First-principles data

compound & symmetry & method & remark & net magnetic moment μ [μB/atom] \\
\hline
Sr8LaTa6O24 & P1 & hybrid DFT (HSE06) & the magnetic order is undecided & 0.03 \\
WTcIr₂ & P4/mmm, no. 123 & DFT (r2SCAN) & the magnetic order is undecided & 0.06 \\
TiMn2Co4Sb3 & P3m1 & DFT (r2SCAN) & the magnetic order is undecided & 0.00 \\
Li2Ni2Mo3O12 & P-1 & r2SCAN+U & - & 0.00 \\
LiAl7O2N6 & P-3m1 & DFT (r2SCAN) & - & 0.00 \\
Pb₄HfTi₃O₁₆ & P2/c, no. 13 & r2SCAN+rVV10 & - & 0.00 \\
K27Li5Si32 & R3 & hybrid DFT (HSE06) & - & 0.00 \\
MnIrSe & F4̄3m, no. 216 & DFT (r2SCAN) & - & 0.00 \\
Ac₁₂Mg₈Ir₅ & F4̄3m, no. 216 & DFT (PBEsol) & - & 0.00 \\
Ti₂BO & R3̄m, no. 166 & DFT (r2SCAN) & - & 0.00 \\
Li₃AlO₃ & C222₁, no. 20 & DFT (r2SCAN) & - & 0.00 \\
SmPtAl & Pnma, no. 62 & DFT (r2SCAN) & 4f moments left out & 0.00 \\
Li₃TaSe₄ & I4̄2m, no. 121 & r2SCAN+rVV10 & - & 0.00 \\
Sr2SiS4 & P21/m & r2SCAN+rVV10 & - & 0.00 \\
LaLuO₂ & R3̄m, no. 166 & DFT (r2SCAN) & - & 0.00 \\
TlTi₅O₄Te₂ & P4/mmm, no. 123 & DFT (r2SCAN) & - & 0.00 \\
Re2C & P63/mmc & DFT (r2SCAN) & - & 0.00 \\
Li₄CdGe₂Te₃S₄ & C2, no. 5 & r2SCAN+rVV10 & - & 0.00 \\
Ta₃W₁₄In₂Se & Amm2, no. 38 & DFT (r2SCAN) & - & 0.00 \\
HgBrCl & Pnma, no. 62 & r2SCAN+rVV10 & - & 0.00 \\
BaV10O15 & Cmce & r2SCAN+U & the magnetic order is undecided & 0.00 \\
TiO₂ & Pmmm, no. 47 & DFT (r2SCAN) & - & 0.00 \\
Y2Te3 & R-3m & vdW-DF3-opt2 & - & 0.00 \\
Sr₃Pd & Pnma, no. 62 & r2SCAN+rVV10 & - & 0.00 \\
CdSnGeO₅ & C2/c, no. 15 & hybrid DFT (HSE06) & - & 0.00 \\
NaPdF3 & Pnma & DFT (r2SCAN) & - & 0.00 \\
W₂Ni₁₅GaSb₂ & R3̄m, no. 166 & DFT (r2SCAN) & - & 0.00 \\
TlYCl₆ & P2₁/c, no. 14 & r2SCAN+rVV10 & - & 0.00 \\
SrTiO3 & R-3c & DFT (r2SCAN) & - & 0.00 \\
Mg5InBi4 & P-3m1 & r2SCAN+rVV10 & - & 0.00 \\
Ir₃AuSn₄ & Pmn2₁, no. 31 & DFT (r2SCAN) & - & 0.00 \\
TlSbSe₂ & C2/m, no. 12 & r2SCAN+rVV10 & - & 0.00 \\